[HSE06] Cd3ZnSe2Te2 (R3m): calculated direct gap E_g,dir = 1.094 eV, reciprocal of the direction-averaged inverse hole effective mass = 0.294 m_e
[PET-MAD-S 1.6 (machine-learned potential)] ScAl2BN4 (Pm): V/N = 10.2 Å³/atom
[HSE12s] CaPtAl (P-62m): calculated band gap = 0.00 eV
[N12] germylrubidium (P21/m): static dielectric constant κ = 6.7
[r2SCAN] Ba2InPO6 (Fm-3m), (001) in-plane biaxial strain of +1.5% (remark: without LO-TO splitting): ω_max(Γ) = 726 cm-1
[r2SCAN] Cu2NiSiSe2Te2 (C2): DOS near E_F (about ±0.2 eV) = 0.720 states/eV per atom
[WC] cadmium silicon phosphide chalcopyrite: formation energy from the elements = -0.21 eV atom⁻¹ [experiment: formation enthalpy = -0.2819 eV/atom]
[MACE-MPA-0 (machine-learned potential)] MnFe2Si (Fm-3m), +2.4% shear strain between [110] and [001] (remark: without LO-TO splitting): ω_max(Γ) = 315 cm-1
[mBEEF] Ti4RhCu3 (P4mm): V/N = 14.2 Å³/atom
[N12] Mo3In (Pm-3n): formation energy from the elements = 0.12 eV atom⁻¹
[PET-OMAD-S (machine-learned potential)] NaBiSe2 (R3m) (remark: without LO-TO splitting): ω_max(Γ) = 171 cm-1
[PET-OMAD-S (machine-learned potential)] CuGePS (R3m), sheared by +1.12% between the [1-100] and [11-20] axes (remark: without LO-TO splitting): ω_max(Γ) = 398 cm-1
[r2SCAN] Zr2NTe (P63/mmc): V/N = 17.7 Å³/atom
[r2SCAN] Mn4Pd3Ni (P4/mmm): total magnetic moment per atom = 2.29 Bohr magnetons per atom
[LDA] barium zincate (P3121) (remark: doubtful: it includes the strain energy of another functional's geometry): formation energy from the elements = -2.37 eV atom⁻¹
[r2SCAN+D3(BJ)] Na3VO8 (I-42m): average high-frequency dielectric constant = 3.056, long-wavelength refractive index n_∞ averaged over polarisation directions = 1.748
[PET-OMat-S (machine-learned potential)] SrCa2Ga (P4/mmm): compression modulus = 22 GPa
[HISS] CoAgTe4 (P2/m), external pressure of 1.5 GPa: DOS near E_F (about ±0.2 eV) = 0.256 states/eV per atom
[PET-MAD-S 1.6 (machine-learned potential)] KTlH2Br4 (I422): isotropic shear modulus μ (Hill approximation) = 7.40 GPa, polycrystalline Young's modulus (Hill) = 19.07 GPa, elastic constant C11 = 28.90 GPa, elastic constant C12 = 14.58 GPa, elastic constant C13 = 9.66 GPa, elastic constant C33 = 17.07 GPa
[PBEsol] Ag2LiRhH6 (Fm-3m): V/N = 8.4 Å³/atom
[MACE-MPA-0 (machine-learned potential)] PbH2CdO2Cl2 (P3m1): softest optical mode frequency at q = 0 (negative if unstable) = 22.00 cm-1
[r2SCAN] ZrNbAl4 (F-43m): unit-cell edge length a = 7.363 Å, density ρ = 4.859 g/cm3, ⟨d_NN⟩ = 2.751 Å, average distance between Al and its 6 nearest neighbours = 2.603 Å
[HSE06] FeCuN (P4/nmm), external pressure of 12 GPa: V/N = 10.1 Å³/atom
[r2SCAN] W6MoSn (Pm-3): intrinsic resistivity at 300 K = 34.6 μΩ·cm